Computed values

Calculations on SrCa2MoO6 (R3) with r2SCAN yield a crystal density of 4.38 g cm⁻³, a formation energy ΔE_cp relative to the most competing phases of 40 meV/atom and a cohesive energy per atom of 5.77 eV per atom.
With r2SCAN+U, we obtain for MgV2O4 (Imma, #74) a crystal density of 4.25 g cm⁻³ and a formation energy ΔE_cp relative to the most competing phases of 65 meV/atom. When MgV2O4 (spinel, Fd-3m) is measured, the density is 4.246 g/cm³ (X-ray density).
With r2SCAN, we obtain for NaCuSe (P4/nmm, #129) a crystal density of 4.90 g cm⁻³, a formation energy ΔE_cp relative to the most competing phases of 41 meV/atom and a cohesive energy per atom of 3.22 eV per atom.
With r2SCAN, we obtain for Li3LuIn2Pb2 (Pmmm, #47) a crystal density of 7.40 g cm⁻³, a formation energy ΔE_cp relative to the most competing phases of 112 meV/atom, a cohesive energy per atom of 2.73 eV per atom and a DOS at E_F of 0.36 per eV per atom.
Calculations on MnFeO(BO3) (Pnma) with r2SCAN+U yield a crystal density of 4.32 g cm⁻³ and a formation energy ΔE_cp relative to the most competing phases of 10 meV/atom.
Calculations on Na2RuOsO6 (P2_1/c, #14) with r2SCAN yield a crystal density of 6.71 g cm⁻³, a formation energy ΔE_cp relative to the most competing phases of 13 meV/atom, a cohesive energy per atom of 4.78 eV per atom and a DOS at E_F of 0.01 per eV per atom.
Calculations on UBeAl (C2/m, #12) with r2SCAN yield a crystal density of 9.20 g cm⁻³, a formation energy ΔE_cp relative to the most competing phases of 152 meV/atom, a cohesive energy per atom of 4.32 eV per atom and a DOS at E_F of 0.71 per eV per atom.
Calculations on CsCuF6 (R-3m, #166) with r2SCAN yield a crystal density of 3.81 g cm⁻³ and a cohesive energy per atom of 2.87 eV per atom.
With PBE, we obtain for LuPdN (P4/mmm, #123) a crystal density of 10.78 g cm⁻³, a formation energy ΔE_cp relative to the most competing phases of 229 meV/atom, a cohesive energy per atom of 5.33 eV per atom and a DOS at E_F of 0.39 per eV per atom.
With r2SCAN+rVV10, we obtain for TlSbO3 (I2_13, #199) a crystal density of 7.94 g cm⁻³, a formation energy ΔE_cp relative to the most competing phases of 102 meV/atom and a cohesive energy per atom of 4.07 eV per atom.
With r2SCAN, we obtain for MgInAlF6 (Imma) (no spin) a crystal density of 3.73 g cm⁻³ and a cohesive energy per atom of 4.85 eV per atom.
With r2SCAN, we obtain for ZnTh3P2N8 (P-3, #147) a crystal density of 8.97 g cm⁻³ and a cohesive energy per atom of 5.92 eV per atom.